Simulation summary

Q: What does DFT (PBEsol) give for Cd2P2O7 (cadmium diphosphate) (space group #12)?
A: The bulk modulus is 116 GPa.

Task: estimate the DFT (r2SCAN) result for Li3TaSe3S (space group Cm).
Answer: lowest optical phonon at the zone centre (negative if imaginary) 62.82 cm⁻¹

Task: estimate the DFT (PBEsol) result for Mg2Se3O (space group P21) (on the lattice of Mg2S3O).
Answer: lowest optical phonon at the zone centre (negative if imaginary) 55.86 cm⁻¹

Task: estimate the r2SCAN+rVV10 result for Mo1 Te8 Ti1 W2 (space group #187).
Answer: density of states within about 0.4 eV of the Fermi level 0.232 states/eV per atom

Q: What does DFT (r2SCAN) give for In2 S1 Te1 (space group #31) (-1% axial strain in the [001] direction)?
A: The volume is 30.2 Å³/atom.

Task: estimate the DFT (r2SCAN) result for Br6 Ge2 Sr1 (space group #12) (remark: doubtful: it includes the strain energy of another functional's geometry).
Answer: formation energy -1.27 eV/atom

Q: What does PET-MAD-S 1.6 (machine-learned potential) give for La3 Rh1 Zn2 (space group #123)?
A: The highest zone-centre vibration of the computed cell is 127.3 cm⁻¹.

Task: estimate the hybrid DFT (HSE06) result for Ga1 La1 Pd1 Si1 (space group #160).
Answer: density of states within about 0.2 eV of the Fermi level 0.345 states/eV per atom and mean Fermi velocity 6.785 10⁵ m/s